DFT results

formula	space group	theory	result
Sc7AsS5	Cmcm	r2SCAN	elastic stiffness C11 176 GPa; elastic stiffness C12 74.0 GPa; elastic stiffness C13 58.8 GPa; elastic stiffness C22 159 GPa; elastic stiffness C23 69.4 GPa; elastic stiffness C33 175 GPa
NiV(BO3)2	P-1	r2SCAN+U	elastic stiffness C11 409 GPa; elastic stiffness C12 142 GPa; elastic stiffness C13 105 GPa; elastic stiffness C22 382 GPa; elastic stiffness C23 102 GPa; elastic stiffness C33 240 GPa
Cu2CdSnTeSe3	Cm	r2SCAN+rVV10	elastic stiffness C11 96.0 GPa; elastic stiffness C12 33.3 GPa; elastic stiffness C13 51.2 GPa; elastic stiffness C22 94.6 GPa; elastic stiffness C23 51.8 GPa; elastic stiffness C33 76.6 GPa
ScCuAuGa	F-43m	r2SCAN	elastic stiffness C11 130 GPa; elastic stiffness C12 116 GPa; elastic stiffness C44 38.5 GPa
La2CuGe2	C2/m	r2SCAN	elastic stiffness C46 -6.7 GPa
CdGeO3	C2/c	r2SCAN	elastic stiffness C46 1.7 GPa
AgPdO3	Cmmm	r2SCAN	elastic stiffness C44 12.5 GPa; elastic stiffness C55 42.0 GPa; elastic stiffness C66 95.1 GPa
SrAu8Zn4	I4/mmm	r2SCAN	elastic stiffness C11 170 GPa; elastic stiffness C12 99.0 GPa; elastic stiffness C13 81.1 GPa; elastic stiffness C33 151 GPa; elastic stiffness C44 5.9 GPa; elastic stiffness C66 24.6 GPa